DFT-r2SCAN gives YPS (No. 11) a volume of 20.0 Å^3/atom.